First-principles data

formula, theory, remark, "log10 of the backward rate constant in s⁻¹ (300 °C, per site at unit coverages)"
the reaction RuO(CH2CHCHCH2)* → Ru(CH2CHCHCH2)* + O* on Ru(10-15), harmonic transition-state theory on RPBE//rev-vdW-DF2, -, 5.0
the reaction SiHI3* → SiHI2* + I* on Si-terminated hexagonal MoSi2(10-11), harmonic transition-state theory on rev-vdW-DF2, this method missed its lab check on barriers; the surface itself rearranges; an adsorbate has partly split; the saddle is mainly another motion than the bond's breaking; further bonds break past the saddle, -1.3
MoO(CH3)Cl2* → MoO(CH3)Cl* + Cl* on Mo(110), harmonic transition-state theory on r2SCAN+rVV10//rev-vdW-DF2, the same calculation in rev-vdW-DF2 missed its lab check on barriers, 5.7